According to DFT-HSE06, a substitutional aluminum impurity at the zirconium site adjacent to a substitutional gallium impurity at the hafnium site in ordered Hf$_{0.5}$Zr$_{0.5}$O$_{2}$ (#7) (polar orthorhombic phase, Hf and Zr in alternate (001) planes, charge -1, spin 1/2, about C1 symmetry, nucleus: O with 1 Al at 1.98 Å, 1 Zr at 2.02 Å and 1 Hf at 2.10 Å, 2.52 Å from the atom with the most spin) (remark: this charge is never the stable one) has a principal ¹⁷O hyperfine value (smallest in size) of -2.42 MHz, a principal ¹⁷O hyperfine value (middle in size) of -2.57 MHz, a principal ¹⁷O hyperfine value (largest in size) of -30.8 MHz and a core-polarization part of the isotropic ¹⁷O hyperfine coupling of 7.63 MHz.